First-principles data

| Crystal | System | Theory | Remark | Result |
|---|---|---|---|---|
| Ti(C6H6)(NH3) on N/Ti-terminated TiN(100) | - | rev-vdW-DF2 | - | shortest bond from adsorbate Ti to surface N 2.01 Å; shortest bond from adsorbate Ti to surface Ti 2.90 Å; shortest bond from adsorbate C to surface Ti 2.60 Å; shortest bond from adsorbate N to surface Ti 2.54 Å; longest Ti-C bond length within the adsorbate 2.35 Å; longest C-C bond length within the adsorbate 1.45 Å |
| TiCl4/GaN(10-10)-(NH2,H) with one NH2 on every top Ga and one H on every top N | coverage 1.01 per nm², intact | r²SCAN+rVV10 | - | shortest bond from adsorbate Ti to surface N 2.22 Å; shortest hydrogen bond (N-H···Cl, from the surface's H to the acceptor) 2.48 Å; largest change in Ti-Cl bond length on adsorption 0.171 Å |
| Ti(OMe)4 adsorbed on bare cubic TaN(100), distorted | coverage 0.65 per nm², intact | rev-vdW-DF2 | the thin slab distorts; the surface is metastable, as it has a lower form | shortest bond from adsorbate Ti to surface N 1.97 Å |